{"compound": "hexagonal close-packed lutecium", "system": "(0001) face, slab thickness = 13.7 Å", "lab value": "Lu (P63/mmc): work function = 3.14 eV (thermionic)", "method": "MS2", "WF [eV]": 3.49}
{"compound": "WMo6", "space_group": "C2/m", "system": "(100) face, slab thickness = 9.0 Å", "method": "GGA-PBE", "WF [eV]": 3.97}
{"compound": "Co", "space_group": "Fm-3m", "system": "(110) surface, 3.7 Å film", "lab value": "Co (fcc, Fm-3m): work function = 5 eV", "method": "r2SCAN+rVV10", "WF [eV]": 4.37}
{"compound": "Ti2GaAl", "space_group": "Pmmm", "system": "(110) face, slab thickness = 4.6 Å", "method": "LDA", "WF [eV]": 4.55}
{"compound": "Bi3SbSe6", "system": "neutral Bi vacancy (site 2 of 3) in a sheet, 20-atom cell", "method": "LDA", "remark": "doubtful", "WF [eV]": 6.27}
{"compound": "L12 PdCu3", "space_group": "Pm-3m", "system": "(111) face, slab thickness = 8.4 Å", "method": "GGA-PBEsol", "WF [eV]": 4.97}
{"compound": "LiIrGa2", "system": "thin (110)-oriented layer, about 8 Å thick, with silver in place of the outermost lithium", "method": "r2SCAN+rVV10", "WF [eV]": 4.69}
{"compound": "WMoTe4", "system": "substitutional bismuth impurity at the tellurium site (next to 2 Mo and 1 W) in a sheet, 1 out of 24", "method": "GGA-PBEsol", "WF [eV]": 4.73}
{"compound": "TaPtS3Se", "space_group": "Pm", "system": "sheet, 2 layers", "method": "r²SCAN", "WF [eV]": 5.01}
{"compound": "PtNiGeSi", "space_group": "Pmc21", "system": "(010) face, slab thickness = 11.9 Å", "method": "GGA-PBEsol", "WF [eV]": 4.83}
{"compound": "CaBe2Ge2", "space_group": "P4/nmm", "system": "(100) surface, 7.9 Å film", "method": "LDA", "WF [eV]": 4.14}
{"compound": "PdNi", "space_group": "R-3m", "system": "(11-20) face, slab thickness = 5.4 Å", "method": "GGA-PBE", "WF [eV]": 4.70}
{"compound": "TiNiSi4", "space_group": "P4/mmm", "system": "(101) face, slab thickness = 12.6 Å", "method": "GGA-PBEsol", "WF [eV]": 4.98}
{"compound": "Ru5Si3", "space_group": "Pbam", "system": "(100) face, slab thickness = 5.2 Å", "method": "LDA", "WF [eV]": 4.67}
{"compound": "TaW2N3", "space_group": "P-6m2", "system": "(11-20) face, slab thickness = 7.3 Å", "method": "rev-vdW-DF2", "WF [eV]": 4.75}
{"compound": "NaNbS2", "space_group": "P63/mmc", "system": "(10-10) face, slab thickness = 8.9 Å", "method": "GGA-PBE", "WF [eV]": 3.99}
{"compound": "BiSbSe3", "system": "neutral vacancy on the bismuth sublattice in a sheet, periodic cell with 35 atoms", "method": "GGA-PBEsol", "remark": "doubtful", "WF [eV]": 5.57}
{"compound": "PtNiSi2", "system": "thin (010)-oriented layer, thickness t ≈ 12 Å (ordered-cell indices)", "method": "GGA-PBE", "WF [eV]": 4.71}
{"compound": "FeB-type manganese monoboride", "space_group": "Pnma", "system": "(001) face, slab thickness = 8.2 Å", "method": "LDA", "WF [eV]": 4.90}
{"compound": "ZrTiSi4", "space_group": "Pmmn", "system": "(010) face, slab thickness = 3.6 Å", "method": "GGA-PBEsol", "WF [eV]": 4.04}
{"compound": "B2 ScRu", "space_group": "Pm-3m", "system": "(110) face, slab thickness = 18.2 Å", "method": "GGA-PBE", "WF [eV]": 4.09}
{"compound": "WRuN", "space_group": "P4/nmm", "system": "(100) face, slab thickness = 7.1 Å", "method": "r²SCAN", "WF [eV]": 4.59}
{"compound": "NiAl", "system": "(110) film, about 8 Å thick, with Pt for the outermost Al", "method": "GGA-PBE", "WF [eV]": 5.06}
{"compound": "AuGe2", "system": "(311) film, about 8 Å thick, with Sn for the outermost Ge", "method": "vdW-DF-cx", "WF [eV]": 4.46}